Compound, Space group, Case, Functional, Result
AsB3PSb, P3m1, at 4 GPa, evGW@r²SCAN, calculated smallest direct gap 2.527 eV
Na2LaO6I, R-3, -, AM05, hole mass (harmonic mean over directions) 2.095 m_e